G0W0@ωB97X-D3(BJ)//ωB97X-D3(BJ) run on gaseous TaCl4(OiPr), name: tetrachloro(isopropoxo)tantalum (remark: not checked against measurements) finished: binding energy of occupied level 19, counted from the highest, with levels of like energy grouped = 24.4 eV, binding energy of occupied level 20, counted from the highest, with levels of like energy grouped = 24.7 eV, binding energy of occupied level 21, counted from the highest, with levels of like energy grouped = 25.2 eV, binding energy of occupied level 22, counted from the highest, with levels of like energy grouped = 25.4 eV, binding energy of occupied level 23, counted from the highest, with levels of like energy grouped = 31.6 eV
G0W0@ωB97X-D3(BJ)//ωB97X-D3(BJ) run on gaseous Nb(NtBu)Br, name: bromo(tert-butylimido)niobium (remark: not checked against measurements) finished: binding energy of occupied level 19, counted from the highest, with levels of like energy grouped = 39.0 eV
G0W0@ωB97X-D3(BJ)//ωB97X-D3(BJ) run on gaseous CuCp(thf), name: (cyclopentadienyl)(tetrahydrofuran)copper (remark: not checked against measurements) finished: binding energy of occupied level 19, counted from the highest, with levels of like energy grouped = 20.3 eV, binding energy of occupied level 20, counted from the highest, with levels of like energy grouped = 21.1 eV, binding energy of occupied level 21, counted from the highest, with levels of like energy grouped = 21.3 eV, binding energy of occupied level 22, counted from the highest, with levels of like energy grouped = 24.5 eV, binding energy of occupied level 23, counted from the highest, with levels of like energy grouped = 25.6 eV, binding energy of occupied level 24, counted from the highest, with levels of like energy grouped = 33.0 eV
G0W0@ωB97X-D3(BJ)//ωB97X-D3(BJ) run on gaseous FeCp(CO)2, name: dicarbonyl(cyclopentadienyl)iron (remark: not checked against measurements) finished: binding energy of occupied level 19, counted from the highest, with levels of like energy grouped = 18.3 eV, binding energy of occupied level 20, counted from the highest, with levels of like energy grouped = 18.3 eV, binding energy of occupied level 21, counted from the highest, with levels of like energy grouped = 18.4 eV, binding energy of occupied level 22, counted from the highest, with levels of like energy grouped = 18.7 eV, binding energy of occupied level 23, counted from the highest, with levels of like energy grouped = 22.9 eV, binding energy of occupied level 24, counted from the highest, with levels of like energy grouped = 27.4 eV